DFT results

Within HSE06, an O vacancy near the interface of nitrided SiO2 on 4H-SiC(11-20) (layer: amorphous SiO2, distance from interface 1: 5.3 Å, bonded atoms: 2 Si) (remark: one site in one model; one charge is only metastable; this method missed its lab check) is found to have a transition level above valence band of amorphous SiO2 (+1/0) of 1.68 eV and a transition level below conduction band of amorphous SiO2 (+1/0) of 5.79 eV.